Computed values

| Compound | Space group | System | Method | Remark | ΔE relative to P3m1 [meV per atom] |
|---|---|---|---|---|---|
| hexagonal SiGe | P6_3/mmc, No. 194 | - | WC | doubtful: it includes the strain energy of another functional's geometry | 267.5 |
| hexagonal SnSi2 | P6/mmm, No. 191 | - | MACE-MPA-0 (machine-learned potential) | - | 253.1 |
| Pb2STe | P4/mmm | - | SCAN | - | 16.44 |
| rhombohedral Zn2SSe | R3m, No. 160 | - | Stillinger-Weber (force field) | - | 0.00 |
| hexagonal SnGe | P6_3/mmc, No. 194 | - | r2SCAN+D3(BJ) | doubtful: it includes the strain energy of another functional's geometry | 176.8 |
| 4H-silicon carbide | - | - | GFN1-xTB (tight binding) | - | -435.1 |
| sphalerite (zinc(II) sulfide) | - | - | PET-OMat-S (machine-learned potential) | - | -0.55 |
| SiSn | Fm-3m | - | DFT-LDA | doubtful: it includes the strain energy of another functional's geometry | 139.5 |
| TiTa | R-3m | - | revPBE | doubtful: it includes the strain energy of another functional's geometry | -12.65 |
| InAlN2 | Pna21 | - | GGA-PBEsol | doubtful: it includes the strain energy of another functional's geometry | -100.6 |
| cubic RuNi | Pm-3m, No. 221 | - | WC | doubtful: it includes the strain energy of another functional's geometry | 123.5 |
| CuPt-ordered In2PAs | R3m | - | GFN1-xTB (tight binding) | - | -6.39 |
| orthorhombic Y3ScO6 | Cmc2_1, No. 36 | - | TPSS | doubtful: it includes the strain energy of another functional's geometry | -32.18 |
| cubic AgSn | Pm-3m, No. 221 | - | DFT-LDA | doubtful: it includes the strain energy of another functional's geometry | 8.65 |
| TaC | P63mc | started as P63mc (form 1) | GGA-PBE | doubtful: it includes the strain energy of another functional's geometry | -4.05 |
| tetragonal InAlSb2 | P-4m2, No. 115 | - | LDA (VWN) | doubtful: it includes the strain energy of another functional's geometry | -9.36 |
| LiAlO2 | P63/mmc | - | SevenNet-0 (machine-learned potential) | - | -26.28 |
| γ-titanium aluminide | P4/mmm, No. 123 | - | TPSS | doubtful: it includes the strain energy of another functional's geometry | -318.6 |
| tetragonal NaSbTe2 | P4/mmm, No. 123 | - | GGA-PBEsol | - | -67.92 |
| orthorhombic perovskite lanthanum scandate | - | - | SevenNet-0 (machine-learned potential) | - | -201.0 |
| orthorhombic ScAlN2 | Pna2_1, No. 33 | - | optB86b-vdW | doubtful: it includes the strain energy of another functional's geometry | -66.67 |
| cubic Mg3ZnO4 | Pm-3m, No. 221 | - | PBE+D3(BJ) | - | -89.93 |
| hexagonal MgZn2O3 | P6_3mc, No. 186 | - | rigid-ion Morse (force field) | - | -0.01 |
| chalcopyrite zinc tin arsenide | - | - | GGA-PBEsol | doubtful: it includes the strain energy of another functional's geometry | -47.62 |